First-principles data

hexagonal ScRh₆P₄ in P-6, compare: mixture by BEEF-vdW against the same mixture -> BEEF-vdW energy relative to the mixture of competing phases 27 meV/atom
orthorhombic NaBaNiGe in Cmcm, compare: mixture by BEEF-vdW against the same mixture -> BEEF-vdW energy relative to the mixture of competing phases 43 meV/atom
orthorhombic Li₄ZnPF₃ in Cmcm, compare: mixture by BEEF-vdW against the same mixture (remark: relaxed again to a b axis 13% longer than its try's) -> BEEF-vdW energy relative to the mixture of competing phases 74 meV/atom
tetragonal Li₂TbO₂ in I4/mmm, compare: mixture by BEEF-vdW against the same mixture -> BEEF-vdW energy relative to the mixture of competing phases 370 meV/atom
tetragonal Mg₂Pt₄Si in I4/mmm, compare: mixture by BEEF-vdW against the same mixture -> BEEF-vdW energy relative to the mixture of competing phases 43 meV/atom
SrBeSi in P-6m2, compare: mixture by BEEF-vdW against the same mixture -> BEEF-vdW energy relative to the mixture of competing phases 54 meV/atom
tetragonal Sr₂MgGe₂ in P4/mbm, compare: mixture by BEEF-vdW against the same mixture -> BEEF-vdW energy relative to the mixture of competing phases 106 meV/atom
rhombohedral La₂GeSiTe in R3m, compare: mixture by BEEF-vdW against the same mixture -> BEEF-vdW energy relative to the mixture of competing phases 15 meV/atom
hexagonal TiBeC in P6₃/mmc, compare: mixture by BEEF-vdW against the same mixture -> BEEF-vdW energy relative to the mixture of competing phases 24 meV/atom
SrBi3 in I4/mmm, compare: mixture by BEEF-vdW against the same mixture -> BEEF-vdW energy relative to the mixture of competing phases 42 meV/atom
hexagonal ZrCo₃B₂ in P6/mmm, compare: mixture by BEEF-vdW against the same mixture -> BEEF-vdW energy relative to the mixture of competing phases -2 meV/atom